compound	symmetry	system	method	remark	result
RhMo$_3$	Immm	-	MACE-MPA-0 (machine-learned potential)	without LO-TO splitting	highest optical phonon frequency at Γ 169 cm⁻¹
CsBa2O6At	R-3	on the lattice of RbBa2O6At	HISS	-	theoretical E$_g$^dir 4.725 eV
HfMoGe	Pnma	-0.5% biaxial strain in the (010) plane	HISS	-	theoretical VBM–CBM gap 0.0 eV
MgIn2Cl4	C2/m	-	r2SCAN+rVV10	-	average volume per atom 26 Å^3/atom